DFT results

Calculations on an inhibitor layer of dichlorodimethylsilane (bound by SiMe2Cl2 + H* → SiC2H6Cl* + HCl) on amorphous HfO2 surface bearing 6.7 OH groups per nm² (in-plane cell area 1.19 nm²) with rev-vdW-DF2//r2SCAN+rVV10 (remark: r2SCAN+rVV10 missed its lab check on layers' densities and losses; one patch of a glass that a learned potential made) yield a differential reaction energy per molecule between coverages of 0 and 0.8 nm⁻² of -0.56 eV.